{"compound": "SrHfO3", "space_group": "R-3c", "system": "V substituting for Hf, 1 in 6", "method": "PBEsol", "net spin moment of the cell [μB]": 1, "largest spin moment on one atom [μB]": 0.804}
{"compound": "La₂Pd₄InAl₃", "space_group": "C222", "system": "neutral palladium antisite on the aluminum site (Pd_{Al}) (4-fold site), 30 atoms/cell", "method": "r2SCAN+SOC", "density of states within about 0.4 eV of the Fermi level [states/eV per atom]": 0.621}
{"compound": "PtAu2", "space_group": "P-3m1", "system": "(11-20) surface, 5.7 Å film", "method": "HSE06", "remark": "doubtful: it includes the strain energy of another functional's geometry", "surface energy [J/m²]": 1.4}
{"compound": "BaMg6Au4", "space_group": "P-6m2", "method": "LDA", "density of states within about 0.4 eV of the Fermi level [states/eV per atom]": 0.484}
{"compound": "Pd₈Si₂P", "space_group": "P1̄", "system": "neutral palladium antisite on the silicon site (Pd_{Si}), 33-atom supercell, referenced to the pure elements", "method": "HSE06", "remark": "doubtful: it includes the strain energy of another functional's geometry", "formation energy [eV]": 3.3}
{"compound": "SrC2", "space_group": "C2/m", "method": "LDA", "calculated band gap [eV]": 2.3}
{"compound": "K₂MnGeF₆", "space_group": "R3̄", "system": "aluminum dopant on a germanium site (Al_{Ge}), 1 out of 4", "method": "PBEsol", "calculated widest gap near the Fermi level [eV]": 1.580}
{"compound": "Ca₂PdCuAl₄(010)", "space_group": "Amm2", "system": "4.2 Å thick film", "method": "HISS", "remark": "doubtful", "density of states within about 0.2 eV of the Fermi level [states/eV per atom]": 0.417}
{"compound": "La₃Pt₂NiZnSn₂(010)", "space_group": "Amm2", "system": "6.5 Å thick film", "method": "HSE06", "work function [eV]": 2.3}
{"compound": "Zr₃PdNiCuAl₃", "space_group": "P6̄", "method": "HSE06", "calculated band gap [eV]": 0.0}
{"compound": "La₂Cu₅Au", "space_group": "Amm2", "method": "r2SCAN", "formation energy [eV per atom]": -0.2}
{"compound": "ScSe2", "space_group": "C2/m", "system": "(001) surface, 20.9 Å film", "method": "HSE06", "electron affinity [eV]": 4.2}
{"compound": "Si6C", "space_group": "R3m", "method": "HSE06", "density of states within about 0.4 eV of the Fermi level [states/eV per atom]": 0.028}
{"compound": "Co₃Cu₅", "space_group": "Fmmm", "method": "r2SCAN", "lattice constant a [Å]": 4.927, "lattice constant b [Å]": 7.516, "lattice constant c [Å]": 9.806, "density [g/cm³]": 9.046, "mean distance to the nearest neighbour [Å]": 2.426, "mean distance from Co to its 12 nearest neighbours [Å]": 2.522}
{"compound": "RbK3C4O4", "space_group": "Amm2", "method": "PBEsol", "volume [Å³ per atom]": 16}
{"compound": "In₅GaP₄As₂", "space_group": "P4̄m2", "system": "neutral vacancy on the arsenic sublattice (V_{As}), 24 atoms/cell", "method": "PBEsol", "calculated widest gap near the Fermi level [eV]": 0.317, "calculated gap between filled and empty levels [eV]": 0.000}
{"compound": "Ti4NbRu5", "space_group": "P4/mmm", "method": "PBEsol", "remark": "without LO-TO splitting", "highest zone-center phonon [cm⁻¹]": 363}
{"compound": "Ir₈Rh₂Co(001)", "space_group": "C2/m", "system": "11.6 Å thick film", "method": "HISS", "magnetic moment [μB per atom]": 0.5}
{"compound": "MgBeZn₂Te₄", "space_group": "P3m1", "system": "gallium dopant on a zinc site (Ga_{Zn}) (site 1 of 2), 1 out of 8", "method": "r2SCAN", "lattice constant a [Å]": 4.305, "lattice constant c [Å]": 14.29, "mean distance from the doped site to its 4 nearest neighbours [Å]": 2.756, "change in volume per atom [%]": 1.094}
{"compound": "SrCa₂N₂", "space_group": "P3̄m1", "method": "r2SCAN", "volume [Å³ per atom]": 18}
{"compound": "Na₃B₂₀", "space_group": "P2/m", "method": "PBEsol", "density of states within about 0.4 eV of the Fermi level [states/eV per atom]": 0.094}
{"compound": "ordered In₀.₆₂₅Ga₀.₃₇₅Te", "space_group": "I4/mmm", "system": "neutral hydrogen interstitial (Hᵢ), 32 atoms/cell", "method": "r2SCAN+SOC", "density of states within about 0.4 eV of the Fermi level [states/eV per atom]": 0.365}
{"compound": "Nb₅Sn(100)", "space_group": "Cmmm", "system": "6.9 Å thick film", "method": "AM05", "work function [eV]": 4.2}
{"compound": "Cs₂TaBr₃ClI₂", "space_group": "Fmm2", "method": "HSE12s", "remark": "doubtful: a missing or small moment may come from starting with too little spin, or none", "calculated band gap [eV]": 0.0}